According to r²SCAN, orthorhombic AgIr$_2$Y$_2$ in Immm, No. 71 has a colour CIELAB (L*) of 75, a colour CIELAB (a*) of 1, a colour CIELAB (b*) of 4 and a colour CIELAB (C*) of 4. According to r2SCAN+rVV10, orthorhombic BiSnMgLa in Pmmm, No. 47 has a colour CIELAB (L*) of 79, a colour CIELAB (a*) of 4, a colour CIELAB (b*) of 3 and a colour CIELAB (C*) of 5. At the r²SCAN level, orthorhombic GaAgMg in Pmma, No. 51 shows a colour CIELAB (L*) of 91, a colour CIELAB (a*) of 0.00, a colour CIELAB (b*) of -1 and a colour CIELAB (C*) of 1. According to r²SCAN, tetragonal Ni$_4$Co$_3$V in I4/mmm, No. 139 has a colour CIELAB (L*) of 87, a colour CIELAB (a*) of 0.00, a colour CIELAB (b*) of 0.00 and a colour CIELAB (C*) of 0.00. At the r²SCAN level, CoAl2 in Fddd shows a colour CIELAB (L*) of 71, a colour CIELAB (a*) of 3, a colour CIELAB (b*) of 2 and a colour CIELAB (C*) of 3. According to r²SCAN, cubic RuMnCrSi in F$\bar{4}$3m, No. 216 has a colour CIELAB (L*) of 75, a colour CIELAB (a*) of 0.00, a colour CIELAB (b*) of 2 and a colour CIELAB (C*) of 2. At the r²SCAN level, tetragonal Zn$_4$Au$_5$Sc in P4/mmm, No. 123 shows a colour CIELAB (L*) of 83, a colour CIELAB (a*) of 5, a colour CIELAB (b*) of 4 and a colour CIELAB (C*) of 6. According to r²SCAN, tetragonal InZr$_8$ in I4/mmm, No. 139 has a colour CIELAB (L*) of 80, a colour CIELAB (a*) of 2, a colour CIELAB (b*) of 2 and a colour CIELAB (C*) of 3. According to r²SCAN, cubic Ga$_3$OsBa in Pm$\bar{3}$m, No. 221 has a colour CIELAB (L*) of 69, a colour CIELAB (a*) of -1, a colour CIELAB (b*) of -4 and a colour CIELAB (C*) of 4. According to r2SCAN+rVV10, trigonal SnInSb in P3m1, No. 156 has a colour CIELAB (L*) of 91, a colour CIELAB (a*) of 0.00, a colour CIELAB (b*) of -2 and a colour CIELAB (C*) of 2. At the r²SCAN level, hexagonal Ga$_5$Ba$_3$ in P6$_3$/mmc, No. 194 shows a colour CIELAB (L*) of 78, a colour CIELAB (a*) of -1, a colour CIELAB (b*) of 0.00 and a colour CIELAB (C*) of 1. According to r²SCAN, orthorhombic CuNi$_2$ in Immm, No. 71 has a colour CIELAB (L*) of 85, a colour CIELAB (a*) of 1, a colour CIELAB (b*) of 4 and a colour CIELAB (C*) of 4. According to r²SCAN, orthorhombic W$_5$NbTa$_6$ in Immm, No. 71 has a colour CIELAB (L*) of 75, a colour CIELAB (a*) of 4, a colour CIELAB (b*) of 0.00 and a colour CIELAB (C*) of 4. According to r²SCAN, tetragonal Sn$_2$Ir$_2$Ba in P4/nmm, No. 129 has a colour CIELAB (L*) of 77, a colour CIELAB (a*) of -4, a colour CIELAB (b*) of 4 and a colour CIELAB (C*) of 6. At the r²SCAN level, tetragonal Ga$_4$MgSr$_2$Ge$_3$ in P$\bar{4}$m2, No. 115 shows a colour CIELAB (L*) of 82, a colour CIELAB (a*) of -2, a colour CIELAB (b*) of 2 and a colour CIELAB (C*) of 3. According to r²SCAN, trigonal Sc$_2$CH$_2$ in P$\bar{3}$m1, No. 164 has a colour CIELAB (L*) of 70, a colour CIELAB (a*) of -11, a colour CIELAB (b*) of 10 and a colour CIELAB (C*) of 15. According to r²SCAN, monoclinic Pd$_6$Sr$_2$P in C2/m, No. 12 has a colour CIELAB (L*) of 74, a colour CIELAB (a*) of 3, a colour CIELAB (b*) of 2 and a colour CIELAB (C*) of 4. At the r²SCAN level, ErZnSn2 in P4/nmm shows a colour CIELAB (L*) of 80, a colour CIELAB (a*) of -1, a colour CIELAB (b*) of -3 and a colour CIELAB (C*) of 3. At the r²SCAN level, tetragonal GaMn$_4$Ti$_5$ in P4/mmm, No. 123 shows a colour CIELAB (L*) of 78, a colour CIELAB (a*) of 0.00, a colour CIELAB (b*) of 1 and a colour CIELAB (C*) of 1. At the r²SCAN level, tetragonal BiGa$_2$Ag$_2$ in P4/mbm, No. 127 shows a colour CIELAB (L*) of 92, a colour CIELAB (a*) of 0.00, a colour CIELAB (b*) of 1 and a colour CIELAB (C*) of 1. At the r²SCAN level, tetragonal AlNb$_4$Sb$_2$ in I4/mcm, No. 140 shows a colour CIELAB (L*) of 78, a colour CIELAB (a*) of 0.00, a colour CIELAB (b*) of 1 and a colour CIELAB (C*) of 1. According to r²SCAN, tetragonal Pd$_2$MgLa$_3$ in P4/mmm, No. 123 has a colour CIELAB (L*) of 76, a colour CIELAB (a*) of -4, a colour CIELAB (b*) of 1 and a colour CIELAB (C*) of 5. According to r²SCAN, TiP-type HfAs has a colour CIELAB (L*) of 76, a colour CIELAB (a*) of 0.00, a colour CIELAB (b*) of 13 and a colour CIELAB (C*) of 13. At the r²SCAN level, tetragonal AlRu$_5$Zr$_2$B$_2$ in P4/mbm, No. 127 shows a colour CIELAB (L*) of 74, a colour CIELAB (a*) of 0.00, a colour CIELAB (b*) of -2 and a colour CIELAB (C*) of 2.